Simulation summary

monoclinic zirconium dioxide, defect pair of titanium at the zirconium position and the oxygen self-interstitial, charge +1, spin 1/2, about C1 symmetry, nucleus: Zr with 8 O at 2.10 to 2.37 Å, 2.2 Å from the atom with the most spin; r²SCAN on HSE06 geometries (remark: the isotropic part is numerically unsure by about 3 MHz; the isotropic part lacks core polarization; in a test radical the isotropic part was over 25% off the all-electron value); a$_{iso}$(⁹¹Zr): 8.25 MHz
zirconium orthosilicate (I4$_1$/amd), defect pair of fluorine at the oxygen position and an interstitial hydrogen atom, charge -1, spin 1/2, about C1 symmetry, nucleus: Zr with 7 O at 2.19 to 2.35 Å and 1 F at 2.30 Å, with the most spin; PBEsol on HSE06 geometries (remark: hardly checked against measurements for such a metal; much of the isotropic part may be the PAW potential's error; the isotropic part is numerically unsure by about 3 MHz; the orbital term is left out, and may be large; the isotropic part lacks core polarization); a$_{iso}$(⁹¹Zr): 73.3 MHz